## wurtzite GaN doped with Mg on 18.8% of cation sites and charge-compensated by vacancies on 6.25% of the N sites, stress-free, one quasi-random Ga39Mg9N45 cell, lowest unconstrained path found for polarization reversal in 48 formula units
DFT-PBEsol results
remark: not checked against measurements
switching barrier: 78.9 meV per formula unit

## O vacancy near the interfaces of Hf0.5Zr0.5O2 over SiO2 on Si(001), 0.2 Å into the Si from interface 4, the lower (001) face of Si against SiO2, at a site bonded to 2 Si
DFT-HSE06 results
remark: one site in one model; one charge is only metastable; this method missed its lab check
transition level above valence band of Si (0/-2): 1.97 eV
transition level below conduction band of Si (0/-2): -0.84 eV
transition level above valence band of amorphous Hf0.5Zr0.5O2 (0/-2): 5.25 eV
transition level below conduction band of amorphous Hf0.5Zr0.5O2 (0/-2): 0.05 eV
transition level above valence band of amorphous SiO2 (0/-2): 5.74 eV
transition level below conduction band of amorphous SiO2 (0/-2): 1.73 eV